Calculated properties

triclinic AgCuPdO2 in No. 1 by DFT-r2SCAN => magnetization M 0.00 μB per atom
orthorhombic Nb3CrMn2AlSi2 in No. 38 by DFT-r2SCAN => magnetization M 0.88 μB per atom
cubic BaPd3Si5 in No. 198 by DFT-r2SCAN => magnetization M 0.00 μB per atom
monoclinic Ga2TiS5 in No. 12 by r²SCAN+rVV10 => magnetization M 0.00 μB per atom
tetragonal Sr5Sn2Ge in No. 140 by DFT-r2SCAN => magnetization M 0.11 μB per atom
monoclinic CaYTiNbO6 in No. 9 by DFT-r2SCAN => magnetization M 0.20 μB per atom
trigonal BaCaSn2Ge2 in No. 164 by DFT-r2SCAN => magnetization M 0.00 μB per atom
orthorhombic Tl2CdSe2 in No. 72 by HSE06+D3 => magnetization M 0.00 μB per atom